Computed values

## Fe2Ga6Ru9Ta(0001) surface in P-31m, trigonal
DFT (r2SCAN) results
surface formation energy: 2.31 J/m^2

## S2TeY2 in P-3m1, trigonal, carriers: holes
PBEsol, with the gap widened to HSE06's results
electronic dielectric constant with a scissor shift to the HSE06 band gap: 7.0
static relative permittivity εr with the bandgap opened to match HSE06: 17.8

## O9Sr3TiV2 in P-3m1, trigonal
DFT (r2SCAN) results
bulk modulus: 194 GPa

## W2SeS3 in P-6m2
r2SCAN+D4 results
calculated energy gap: 1.07 eV

## MgP2Sn in P-4m2, tetragonal
r2SCAN+rVV10 results
density: 3.45 g/cm^3
energy relative to the most stable decomposition products: 18 meV atom⁻¹
atomisation energy per atom: 3.48 eV atom⁻¹

## AlGa2N3(1 0 0) surface in Imm2, orthorhombic
DFT (r2SCAN) results
surface formation energy: 2.20 J/m^2

## MnNiO3 in R3c, rhombohedral
r2SCAN+U results
E_form: -1.58 eV atom⁻¹

## Cs2SnSb2 in Ibam
r2SCAN+rVV10 results
E_form: -0.52 eV atom⁻¹

## Co2GaGe2 in P-3m1, trigonal
phonons alone in r2SCAN, at 300 K results
electronic mean free path ℓ at T = 300 K from r²SCAN, with any spin–orbit coupling correction included: 14.3 nm
phonon contribution to the electrical resistivity at 300 K: 12.46 uOhm cm

## BO3Tm(10-12) surface in P-62c, hexagonal
DFT (r2SCAN) results
surface formation energy: 1.33 J/m^2

## CoMoN3 in R-3
r2SCAN+rVV10 results
density: 6.79 g/cm^3
energy relative to the most stable decomposition products: 306 meV atom⁻¹
atomisation energy per atom: 5.11 eV atom⁻¹
DOS at EF: 0.14 per eV per atom

## InLaSb2 in P2_1/m, monoclinic
a search for other structures (r2SCAN+rVV10, from learned potentials' guesses) results
energy of the lowest competing structure found in a search relative to this crystal: 8 meV atom⁻¹